Simulation summary

The reaction Si-O + H2 → Si-H + H-O of one molecule with one Si-O bond in fluorine-doped silicate glass (SiOF) with 7 at% F (Si36F8O68 supercell) (reacted configuration for one typical 1.62 Å bond, starting first shell of attacked Si: 4 O, of departing O: 2 Si, starting angle at O 142°) was studied in r2SCAN+rVV10 (remark: the glass is a bond-switching model), where its Bader charge of the attacked Si equals 3.12 e, its Bader charge of the leaving O equals -1.49 e, its Bader charge of the molecule's attacking H equals -0.65 e and its Bader charge of the transferred H equals 0.68 e.

Within r2SCAN+rVV10, the reaction Si-O + H2O → Si-OH + H-O of one molecule with one Si-O bond in borophosphosilicate glass with a 3:2:14 molar ratio of boron to phosphorus to silicon (model composition Si28B6P4O75) (unreacted host alone, at one 1.62 Å bond selected for a low saddle-point energy, between the attacked Si (bonded to 4 O) and the leaving O (bonded to 2 Si, bond angle 133°)) (remark: the glass is a bond-switching model) is found to have a Bader charge of the attacked Si of 3.27 e and a Bader charge of the leaving O of -1.63 e.

The reaction Si-O + H2 → Si-H + H-O of one molecule with one Si-O bond in methyl-terminated OSG (SiCOH) with Me/Si = 1.0 (Si22C22O33H66 cell) (at one 1.63 Å bond picked for a low transition state, with the attacked Si bonded to 3 O and 1 C, and the leaving O to 2 Si at an angle of 132° to the bond, before the molecule comes) was studied in r2SCAN+rVV10 (remark: the glass is a bond-switching model), where its Bader charge of the attacked Si equals 3.16 e and its Bader charge of the leaving O equals -1.64 e.

The reaction Si-CH3 + HF → Si-F + CH4 of one molecule with one Si-CH3 bond in organosilicate glass (SiCOH) with one methyl group to three Si (modelled as Si30C10O55H30) (at one 1.83 Å bond picked for a low transition state, with the attacked Si bonded to 3 O and 1 C, and the leaving C to 3 H and 1 Si at angles of 109°, 111° and 113° to the bond, with the molecule beside it, before it reacts) was studied in r2SCAN+rVV10 (remark: the glass is a bond-switching model), where its Bader charge of the attacked Si equals 3.15 e, its Bader charge of the leaving C equals -0.81 e, its Bader charge of the molecule's F equals -0.80 e and its Bader charge of the transferred H equals 0.75 e.

Within r2SCAN+rVV10, the reaction Si-Si + H2O → Si-OH + H-Si of one molecule with one Si-Si bond in hydrogenated amorphous silicon carbide (SiC:H) with 42% H (modelled as Si40C44H60) (at one 2.4 Å bond picked as typical, with the attacked Si bonded to 1 H, 1 C and 2 Si, and the leaving Si to 3 C and 1 Si at angles of 89°, 111° and 119° to the bond, before the molecule comes) (remark: the glass is a bond-switching model) is found to have a Bader charge of the attacked Si of 1.09 e and a Bader charge of the leaving Si of 2.21 e.

Within r2SCAN+rVV10, the reaction Si-Si + H2O → Si-OH + H-Si of one molecule with one Si-Si bond in a-SiO_x with x = 1.5 (simulation cell: Si44O66) (at one 2.42 Å bond picked for a low transition state and for a low product, with the attacked Si bonded to 2 O and 2 Si, and the leaving Si to 2 O and 2 Si at angles of 102°, 111° and 117° to the bond, before the molecule comes) (remark: the glass is a bond-switching model) is found to have a Bader charge of the attacked Si of 1.64 e and a Bader charge of the leaving Si of 1.68 e.

The reaction Si-C + H2O → Si-OH + H-C of one molecule with one Si-C bond in H-free a-SiO_xC_y with 9 at.% C (cell composition Si42C10O64) (at one 1.94 Å bond picked for a low transition state, with the attacked Si bonded to 3 O and 1 C, and the leaving C to 4 Si at angles of 106°, 110° and 114° to the bond, at the transition state) was studied in r2SCAN+rVV10 (remark: the glass is a bond-switching model), where its Bader charge of the attacked Si equals 3.22 e, its Bader charge of the leaving C equals -2.73 e, its Bader charge of the molecule's O equals -1.42 e and its Bader charge of the transferred H equals 0.67 e.

The reaction Si-CH3 + HCl → Si-Cl + CH4 of one molecule with one Si-CH3 bond in porous organosilicate glass (SiCOH) with two methyl groups to three Si (modelled as Si27C18O45H54) (at one 1.84 Å bond picked for a low transition state, with the attacked Si bonded to O at 1.62, O at 1.62, O at 1.63 and C at 1.84 Å, and the leaving C to 3 H and 1 Si at angles of 111°, 111° and 112° to the bond, at the transition state) was studied in r2SCAN+rVV10 (remark: the glass is a bond-switching model), where its Bader charge of the attacked Si equals 3.17 e, its Bader charge of the leaving C equals -0.48 e, its Bader charge of the molecule's Cl equals -0.70 e and its Bader charge of the transferred H equals 0.12 e.